First-principles data

- non-crystalline silver-silicon-antimony-tellurium (5 at.% Ag, 23 at.% Si, 21 at.% Sb and 51 at.% Te): r2SCAN with HSE06's shift (remark: a learned potential made the glass) index of refraction at 1550 nm 4.343
- non-crystalline germanium-antimony-tellurium (14 at.% Ge, 29 at.% Sb and 57 at.% Te): r2SCAN with HSE06's shift (remark: a learned potential made the glass) index of refraction at 1550 nm 4.825
- non-crystalline antimony-tellurium (54 at.% Sb and 46 at.% Te): r2SCAN with HSE06's shift (remark: a learned potential made the glass) index of refraction at 1550 nm 5.576
- amorphous Sb38Ge7Te55: r2SCAN with HSE06's shift (remark: a learned potential made the glass) index of refraction at 1550 nm 5.161
- non-crystalline germanium-antimony-selenium (46 at.% Ge, 16 at.% Sb and 38 at.% Se): r2SCAN with HSE06's shift (remark: a learned potential made the glass) index of refraction at 1550 nm 4.104
- non-crystalline arsenic-sulfur (43 at.% As and 57 at.% S): r2SCAN with HSE06's shift (remark: a learned potential made the glass) index of refraction at 1550 nm 2.465
- non-crystalline tin-germanium-tellurium (9 at.% Sn, 30 at.% Ge and 61 at.% Te): r2SCAN with HSE06's shift (remark: a learned potential made the glass) index of refraction at 1550 nm 4.709
- non-crystalline antimony-sulfur (57 at.% Sb and 43 at.% S): r2SCAN with HSE06's shift (remark: a learned potential made the glass) index of refraction at 1550 nm 4.000
- non-crystalline arsenic-antimony-selenium (46 at.% As, 18 at.% Sb and 36 at.% Se): r2SCAN with HSE06's shift (remark: a learned potential made the glass) index of refraction at 1550 nm 3.612
- non-crystalline germanium-arsenic-selenium (28 at.% Ge, 15 at.% As and 57 at.% Se): r2SCAN with HSE06's shift (remark: a learned potential made the glass) index of refraction at 1550 nm 2.756
- non-crystalline arsenic-sulfur (24 at.% As and 76 at.% S): r2SCAN with HSE06's shift (remark: a learned potential made the glass) index of refraction at 1550 nm 2.309
- non-crystalline arsenic-tellurium-selenium (40 at.% As, 45 at.% Te and 15 at.% Se): r2SCAN with HSE06's shift (remark: a learned potential made the glass) index of refraction at 1550 nm 4.000